Calculated properties

compound  symmetry  method  remark  net spin moment [μB/atom]
CrMo2Pt6Zn3  No. 65  r²SCAN  not the ground state  0.3